| compound | symmetry | system | functional | result |
|---|---|---|---|---|
| In2GaP3 | No. 71 | - | r²SCAN-L | density of states within about 0.2 eV of the Fermi energy 0.546 states/eV per atom |
| YHCl2 | No. 194 | +1% [1-100] uniaxial strain, lateral dimensions fixed | DD-RSH-CAM | calculated Eg 6.58 eV |
| NiAuIn4 | No. 123 | - | PET-OMat-S (machine-learned potential) | lowest Γ-point phonon frequency excluding acoustic modes (imaginary reported as negative) 68.73 cm^-1 |
| BaCuAg2In | No. 107 | +3% [001] uniaxial strain, lateral dimensions fixed | PBEsol | density of states within about 0.2 eV of the Fermi energy 0.515 states/eV per atom; strain energy 4.251 meV/atom; σ (uniaxial, tension positive) 1.972 GPa |